Computed values

formula & symmetry & functional & remark & result & observed \\
\hline
AlMo6S8 & P1 & r2SCAN meta-GGA & - & net moment 0.00 μB per atom & - \\
beta-Sn (301) & I4$_1$/amd & r2SCAN meta-GGA & perhaps lowered by a distortion & surface energy 0.49 J/m² & Sn (I41/amd): mean surface energy = 0.685 J/m² (at the melting point) \\